First-principles data

Within DFT-r2SCAN, Ni<sub>i</sub> in rutile SnO<sub>2</sub> in P4<sub>2</sub>/mnm (charge +2, 2 unpaired electrons) is found to have a Ni-O bond length (2 nearest O atoms) of 1.91 Å, a harmonic nickel–oxygen stretch constant for the 2 closest oxygen atoms of 11.6 eV/Å², a 3rd to 6th shortest Ni–O interatomic distance of 2.14 Å, a Ni–O bond-stretching force constant k (3rd–6th closest O atoms) of 1.8 eV/Å², a Ni-Sn bond length (2 nearest Sn atoms) of 2.64 Å and a harmonic nickel–tin stretch constant for the 2 closest tin atoms of 5.8 eV/Å².